LDA run on Ni3IrCo4 (C222, #21) (remark: doubtful: it includes the strain energy of another functional's geometry) finished: mixing enthalpy with respect to I41/amd IrCo and I41/amd NiCo = 27.74 meV atom⁻¹